Calculated properties

TiSn4O10 in #2
functional: DFT-r2SCAN
volume: 11.8 Å³ per atom

UMn6Ge6 in P6/mmm
functional: DFT-r2SCAN
volume: 14.9 Å³ per atom

Ca2NiTeO6 in #14
functional: r2SCAN+U+rVV10
volume: 11.5 Å³ per atom

KCuF4 in #140
functional: r2SCAN+U
volume: 15.3 Å³ per atom

Ba2MnRuO6 in #12
functional: DFT-HSE06
volume: 13.3 Å³ per atom

LaPd2O4 in #88
functional: DFT-r2SCAN
volume: 13.0 Å³ per atom

Sc3MgN in #221
functional: DFT-r2SCAN
volume: 18.4 Å³ per atom

Y12Si5S28 in #1
functional: r2SCAN+rVV10
volume: 20.9 Å³ per atom

B1 BaO
functional: r2SCAN0
volume: 21.0 Å³ per atom

Zn17W18MoN36 in #164
functional: DFT-r2SCAN
volume: 9.9 Å³ per atom

Nd3BiO6 in #148
functional: DFT-r2SCAN
volume: 17.3 Å³ per atom

GdPd2Ga in #62
functional: DFT-r2SCAN
volume: 18.5 Å³ per atom

SrNi10Sb6 in #62
functional: DFT-r2SCAN
volume: 17.1 Å³ per atom

MgHf2O5 in #63
functional: DFT-r2SCAN
volume: 13.2 Å³ per atom

Ru5Rh7 in Cmmm
functional: DFT-r2SCAN
volume: 13.6 Å³ per atom

ThAuAl2 in Cmcm
functional: DFT-r2SCAN
volume: 20.8 Å³ per atom